Simulation summary

H$_2$* on NH-precovered Rh(111), 7.9 NH nm⁻² (cell cross-section 1.01 nm^2) was studied in RPBE//rev-vdW-DF2 (remark: the same calculation in rev-vdW-DF2 missed its lab check on clean surfaces; it may split as it lands; it binds differently on the clean surface), where its weakening of adsorption relative to the clean surface (positive if weaker) equals 0.24 eV.
Within rev-vdW-DF2, MoO$_2$Br$_2$* on CO-precovered Mo(321), 7.2 CO nm⁻² (cell cross-section 1.11 nm^2) (remark: this method missed its lab check on clean surfaces; the layer rearranges into a higher form than its reference, and a lower one may exist; it may split as it lands; an adsorbed state may be short-lived) is found to have a weakening of adsorption relative to the clean surface (positive if weaker) of 1.93 eV.
Al(CH$_3$)$_2$Cl on the Al/Rh-terminated (110) surface of RhAl at an initial CH$_3$ coverage of 7.9 nm⁻² (cell cross-section 1.01 nm^2) was studied in rev-vdW-DF2 (remark: this method missed its lab check on clean surfaces; it binds differently on the clean surface), where its weakening of adsorption relative to the clean surface (positive if weaker) equals 1.03 eV.
Within RPBE//rev-vdW-DF2, atomic H adsorbed on Co/Si-terminated CoSi(100) precovered with 1.9 (EtCp) per nm² (1.56 nm² cell) (remark: the same calculation in rev-vdW-DF2 missed its lab check on clean surfaces; the clean surface's cell may differ in width) is found to have a weakening of adsorption relative to the clean surface (positive if weaker) of 0.03 eV.
Within RPBE//rev-vdW-DF2, Ni(CH2CHCH2)Cp adsorbed on Si-terminated NiSi2(111) precovered with 5.2 CH2CHCH2 per nm² (cell cross-section 1.15 nm^2) (remark: the same calculation in rev-vdW-DF2 missed its lab check on clean surfaces; the search may have missed a lower arrangement of the layer; it binds differently on the clean surface) is found to have a weakening of adsorption relative to the clean surface (positive if weaker) of 0.90 eV.
Ir(EtCp)(chd) adsorbed on Ir(111) precovered with 5.6 NH per nm² (1.61 nm² cell, chd: 1,3-cyclohexadiene) was studied in optB88-vdW//rev-vdW-DF2 (remark: the same calculation in rev-vdW-DF2 missed its lab check on clean surfaces; the layer rearranges into a lower form than its reference; the search may have missed a lower arrangement of the layer; it binds differently on the clean surface), where its weakening of adsorption relative to the clean surface (positive if weaker) equals 0.38 eV.
SiI$_3$OCH$_3$ on the Si-terminated (10-12) surface of NbSi$_2$ precovered with 11.7 O/nm² (cell cross-section 1.53 nm^2) was studied in RPBE//rev-vdW-DF2 (remark: the same calculation in rev-vdW-DF2 missed its lab check on clean surfaces; the surface itself rearranges; the layer has a lower arrangement that the search missed; may include a further rebuilding of the surface; it binds differently on the clean surface), where its weakening of adsorption relative to the clean surface (positive if weaker) equals 0.01 eV.
SiH$_3$CH$_3$* on acac-precovered Si-terminated CoSi$_2$(111) (3.4 acac per nm²) (1.49 nm² cell, acac: acetylacetonate) was studied in RPBE//rev-vdW-DF2 (remark: the same calculation in rev-vdW-DF2 missed its lab check on clean surfaces; the surface itself rearranges; the layer has a lower arrangement that the search missed; the clean surface's cell may differ in width), where its weakening of adsorption relative to the clean surface (positive if weaker) equals 0.09 eV.
NiCp(NO) adsorbed on Ni-terminated δ-Ni2Si(100) (axes b < a < c) precovered with 5.7 CH3 per nm² (1.05 nm² cell) was studied in rev-vdW-DF2 (remark: this method missed its lab check on clean surfaces; the layer rearranges into a higher form than its reference, and a lower one may exist; an adsorbate's ring lies on the surface, and has nearly left its metal; it binds differently on the clean surface), where its weakening of adsorption relative to the clean surface (positive if weaker) equals 1.47 eV.
Ru(CH2CHCHCH2)(PhEt) adsorbed on Ru(0001) precovered with 7.5 O per nm² (1.59 nm² cell, PhEt: ethylbenzene) was studied in rev-vdW-DF2 (remark: this method missed its lab check on clean surfaces; an adsorbate's ring lies on the surface, and has nearly left its metal; an adsorbed state may be short-lived; a bond is so stretched that an adsorbate may be little more than its pieces), where its weakening of adsorption relative to the clean surface (positive if weaker) equals 1.10 eV.
Within r²SCAN+rVV10//rev-vdW-DF2, atomic Cl adsorbed on Ni/Si-terminated NiSi(111) precovered with 1.9 Me-amd per nm² (1.54 nm² cell, Me-amd: N,N'-dimethylacetamidinate) (remark: the same calculation in rev-vdW-DF2 missed its lab check on clean surfaces; the layer rearranges into a higher form than its reference, and a lower one may exist; the search may have missed a lower arrangement of the layer; the clean surface's cell may differ in width) is found to have a weakening of adsorption relative to the clean surface (positive if weaker) of 0.27 eV.
Within RPBE//rev-vdW-DF2, SiH$_2$Cl$_2$ on the Si-terminated (110) surface of Mo$_3$Si precovered with 5.9 I/nm² (cell cross-section 1.35 nm^2) (remark: the same calculation in rev-vdW-DF2 missed its lab check on clean surfaces; an adsorbed state may be short-lived; it binds differently on the clean surface) is found to have a weakening of adsorption relative to the clean surface (positive if weaker) of 0.91 eV.
Within rev-vdW-DF2, SiHI$_2$ on the Si-terminated (112) surface of tetragonal MoSi$_2$ bearing 4.0 N(CH$_3$)$_2$ species per nm² (cell cross-section 1.24 nm^2) (remark: this method missed its lab check on clean surfaces; the surface itself rearranges; an adsorbed state may be short-lived) is found to have a weakening of adsorption relative to the clean surface (positive if weaker) of 1.21 eV.
adsorbed CH$_3$ on a NiAl(110) surface terminated by aluminum and nickel and already carrying 2.4 acetylacetonate ligands per square nanometer (1.64 nm² cell, acac: acetylacetonate) was studied in r²SCAN+rVV10//rev-vdW-DF2 (remark: the same calculation in rev-vdW-DF2 missed its lab check on clean surfaces; the clean surface's cell may differ in width), where its weakening of adsorption relative to the clean surface (positive if weaker) equals 0.07 eV.
Within r²SCAN+rVV10//rev-vdW-DF2, Cu(Me-amd) adsorbed on Al-terminated θ-CuAl2(001) precovered with 6.2 C2H5 per nm² (1.46 nm² cell, Me-amd: N,N'-dimethylacetamidinate) (remark: the same calculation in rev-vdW-DF2 missed its lab check on clean surfaces; the surface itself rearranges; the layer rearranges into a higher form than its reference, and a lower one may exist; an adsorbed state may be short-lived; the layer has a lower arrangement that the search missed) is found to have a weakening of adsorption relative to the clean surface (positive if weaker) of 1.52 eV.
Si$_2$H$_6$ adsorbed on silicon-terminated TaSi$_2$(10-12) after deposition of 11.8 at./nm² of silicon (cell cross-section 1.53 nm^2) was studied in r²SCAN+rVV10//rev-vdW-DF2 (remark: the same calculation in rev-vdW-DF2 missed its lab check on clean surfaces; an adsorbate has partly split; it may split as it lands; it binds differently on the clean surface), where its weakening of adsorption relative to the clean surface (positive if weaker) equals 1.14 eV.
Within optB88-vdW//rev-vdW-DF2, SiH$_2$I$_2$ adsorbed on silicon-terminated RhSi(011) with the MnP structure (lattice axes b < a < c) and a precoverage of 8.2 I per nm² (cell cross-section 1.58 nm^2) (remark: the same calculation in rev-vdW-DF2 missed its lab check on clean surfaces; an adsorbed state may be short-lived; it may split as it lands; it binds differently on the clean surface) is found to have a weakening of adsorption relative to the clean surface (positive if weaker) of 0.16 eV.
Within RPBE//rev-vdW-DF2, WF$_6$ on Si-terminated tetragonal WSi$_2$(112) with 6.4 preadsorbed Cl atoms per nm² (cell cross-section 1.24 nm^2) (remark: the same calculation in rev-vdW-DF2 missed its lab check on clean surfaces; the surface itself rearranges; the layer has a lower arrangement that the search missed; may include a further rebuilding of the surface; it binds differently on the clean surface) is found to have a weakening of adsorption relative to the clean surface (positive if weaker) of 0.50 eV.
Within RPBE//rev-vdW-DF2, SiH$_3$CH$_3$ adsorbed on Si-terminated IrSi(011) (axes b < a < c) with 8.9 Cl per nm² adsorbed beforehand (cell cross-section 1.57 nm^2) (remark: the same calculation in rev-vdW-DF2 missed its lab check on clean surfaces; it may split as it lands) is found to have a weakening of adsorption relative to the clean surface (positive if weaker) of 0.00 eV.
Within r²SCAN+rVV10//rev-vdW-DF2, RuCl2(CO)3 on the CH3-modified RuAl(100) slab (aluminum termination, initial CH3 surface density 5.6 per nm²) (1.07 nm² of surface per periodic cell) (remark: the same calculation in rev-vdW-DF2 missed its lab check on clean surfaces; the layer rearranges into a higher form than its reference, and a lower one may exist; an adsorbed state may be short-lived; it may split as it lands; it binds differently on the clean surface) is found to have a weakening of adsorption relative to the clean surface (positive if weaker) of 1.60 eV.